cubic PdAgZnAl (space group No. 215)
functional: BEEF-vdW
remark: doubtful: it includes the strain energy of another functional's geometry
E − E(F-43m ordering): -10.57 meV per atom

tetragonal LiNbIrAl (space group No. 93)
functional: WC
remark: doubtful: it includes the strain energy of another functional's geometry
E − E(F-43m ordering): 358.9 meV per atom

cubic ZrIrAs (space group No. 215)
functional: optB88-vdW
remark: doubtful: it includes the strain energy of another functional's geometry
E − E(F-43m ordering): 358.8 meV per atom

rhombohedral ordered Sn0.5Si0.5O2 (space group No. 160)
functional: PBEsol+D3(BJ)
remark: doubtful: it includes the strain energy of another functional's geometry
E − E(F-43m ordering): -72.94 meV per atom

ZrRuCoGa (space group P4/nmm)
functional: r2SCAN
remark: doubtful: it includes the strain energy of another functional's geometry
E − E(F-43m ordering): -18.32 meV per atom

tetragonal CdScPdNi (space group No. 129)
functional: AM05
remark: doubtful: it includes the strain energy of another functional's geometry
E − E(F-43m ordering): 25.23 meV per atom

tetragonal Sc6AlGaO (space group No. 131)
functional: OFR2
remark: doubtful: it includes the strain energy of another functional's geometry
E − E(F-43m ordering): 0.053 meV per atom

tetragonal MgHfPtZn (space group No. 131)
functional: HSE12s
remark: doubtful: it includes the strain energy of another functional's geometry
E − E(F-43m ordering): 35.80 meV per atom